First-principles data

When CdZnSnO4 (space group Pmc21, no. 26) is calculated with CHGNet 0.3.0 (machine-learned potential) (remark: without LO-TO splitting), the maximum zone-center phonon frequency (no LO-TO splitting) is 611 cm^-1.
When Fe3Co5 (space group Pm) is calculated with AM05, the magnetization M is 1.95 Bohr magnetons per atom.
We ran r2SCAN meta-GGA on YFeGe2O7 (space group C2/m) and found that its maximum local spin moment is 4.160 Bohr magnetons.
We ran optB88-vdW on BeAu2 (space group I4/mmm, no. 139) (remark: doubtful) and found that its minimum optical phonon frequency ω_min at the Γ point (imaginary modes negative) is 86.57 cm^-1.
When Ga3P2Sb (space group P3m1, no. 156) is calculated with r2SCAN meta-GGA, the formation energy per atom is -0.34 eV/atom.
We ran GFN1-xTB (tight binding) on lonsdaleite (carbon) and found that its Debye temperature from elastic wave velocities is 2206 K. Measurements on C (diamond, Fd-3m) find a Debye temperature of 2240 K.
When Zr3Al (space group Pm-3n, no. 223) (lattice fixed to that of Nb3Al) is calculated with GGA-PBEsol, the calculated bandgap energy is 0.00 eV. Experiment gives unstrained Zr3Al (Pm-3m) a band gap of 0 eV (a metal, no gap).
We ran GGA-PBE on GeSi3O8 (space group Cmmm) (+1.5% biaxial strain in the (010) plane) and found that its strain energy is 8.583 meV atom⁻¹ and its average in-plane stress (tensile positive) is 10.50 GPa.